Computed values

With DFT-r2SCAN, we obtain for Sr2CuZn4Si3 (P-4m2) a density of 5.19 g/cm³.

Calculations on LaY4Al (P4/mmm) with DFT-r2SCAN yield a density of 4.64 g/cm³.

Calculations on PbBi2Nb2O9 (I4/mmm) with DFT-r2SCAN yield a density of 8.38 g/cm³.

Calculations on Mg4NiPt5 (P4/mmm) with DFT-r2SCAN yield a density of 12.5 g/cm³.